Cs2NaHoCl6 in Fm-3m was studied in r²SCAN and r²SCAN+rVV10, where its electronic permittivity equals 2.71, its ionic permittivity equals 4.48, its refractive index equals 1.64, its birefringence equals 0.000, its reflectance below the gap equals 0.059 and its electronic polarisability equals 25.8 Å³ per formula unit.

Ag$_2$Fe$_2$O$_5$Se$_2$Sr$_3$ in No. 139 was studied in HSE06 hybrid DFT, where its electronic permittivity equals 5.79, its refractive index equals 2.41, its birefringence equals 0.021, its reflectance below the gap equals 0.171 and its electronic polarisability equals 33.1 Å³ per formula unit.

Within r²SCAN+U and HSE06, perovskite O$_3$SmTi is found to have an electronic permittivity of 4.92, an ionic permittivity of 13.9, a refractive index of 2.22, a birefringence of 0.055, a reflectance below the gap of 0.143 and an electronic polarisability of 8.15 Å³ per formula unit.

Within r²SCAN+U and HSE06, InMnO$_6$Ta in No. 102 is found to have an electronic permittivity of 5.54, an ionic permittivity of 15.7, a refractive index of 2.35, a birefringence of 0.107, a reflectance below the gap of 0.163 and an electronic polarisability of 14.5 Å³ per formula unit.

K3Cr(OH)6 in R-3c was studied in r²SCAN+U and HSE06 (remark: has imaginary modes), where its electronic permittivity equals 2.48, its refractive index equals 1.58, its birefringence equals 0.052, its reflectance below the gap equals 0.050, its electronic polarisability equals 14.3 Å³ per formula unit and its highest polar longitudinal frequency equals 3789 cm-1.

O$_8$Sn$_3$Zn$_2$ in No. 186 was studied in HSE06 hybrid DFT, where its electronic permittivity equals 3.76, its refractive index equals 1.94, its birefringence equals 0.159, its reflectance below the gap equals 0.102 and its electronic polarisability equals 18.0 Å³ per formula unit.

Within HSE06 hybrid DFT, Ba$_4$Hf$_3$S$_{10}$ in No. 139 is found to have an electronic permittivity of 6.52, a refractive index of 2.55, a birefringence of 0.071, a reflectance below the gap of 0.191 and an electronic polarisability of 67.5 Å³ per formula unit.

Within r²SCAN+rVV10 and HSE06, C$_{16}$H$_{14}$FeN$_6$S$_4$ in No. 2 is found to have an electronic permittivity of 3.10, an ionic permittivity of 1.40, a refractive index of 1.76, a birefringence of 0.169, a reflectance below the gap of 0.076 and an electronic polarisability of 47.4 Å³ per formula unit.

MgAl2Se4 in I-42m was studied in HSE06 hybrid DFT, where its electronic permittivity equals 4.97, its refractive index equals 2.23, its birefringence equals 0.073, its reflectance below the gap equals 0.145 and its electronic polarisability equals 23.7 Å³ per formula unit.

Dion–Jacobson Nb$_2$O$_7$PrRb in No. 74 was studied in r2SCAN meta-GGA (remark: has imaginary modes), where its electronic permittivity equals 4.11, its refractive index equals 2.03, its birefringence equals 0.206, its reflectance below the gap equals 0.115, its electronic polarisability equals 20.3 Å³ per formula unit and its highest polar longitudinal frequency equals 933 cm-1.

Within r2SCAN meta-GGA, tetragonal Bi$_4$O$_{12}$Ti$_3$ (remark: has imaginary modes) is found to have an electronic permittivity of 6.94, a refractive index of 2.63, a birefringence of 0.148, a reflectance below the gap of 0.202, an electronic polarisability of 37.7 Å³ per formula unit and a highest polar longitudinal frequency of 834 cm-1. Measurements on Bi4O12Ti3 (phase not stated) find a refractive index of 2.6725 (at 589 nm).

Within HSE06 hybrid DFT, BeSO4 in I-4 is found to have an electronic permittivity of 2.31, a refractive index of 1.52, a birefringence of 0.007, a reflectance below the gap of 0.042 and an electronic polarisability of 5.06 Å³ per formula unit.

SrCaSn2O6 in Pmn21 was studied in r2SCAN meta-GGA, where its electronic permittivity equals 3.97, its ionic permittivity equals 11.9, its refractive index equals 1.99, its birefringence equals 0.008, its reflectance below the gap equals 0.110 and its electronic polarisability equals 15.2 Å³ per formula unit.

Within HSE06 hybrid DFT, Ca3Ga2N4 in C2/m is found to have an electronic permittivity of 5.20, a refractive index of 2.28, a birefringence of 0.242, a reflectance below the gap of 0.152 and an electronic polarisability of 18.1 Å³ per formula unit.

SrAlO(BO3) in Pccn was studied in r2SCAN meta-GGA, where its electronic permittivity equals 2.68, its ionic permittivity equals 5.17, its refractive index equals 1.64, its birefringence equals 0.028, its reflectance below the gap equals 0.058 and its electronic polarisability equals 7.87 Å³ per formula unit.

Within HSE06 hybrid DFT, Al$_3$O$_7$P in No. 160 is found to have an electronic permittivity of 2.74, a refractive index of 1.65, a birefringence of 0.009, a reflectance below the gap of 0.061 and an electronic polarisability of 9.75 Å³ per formula unit.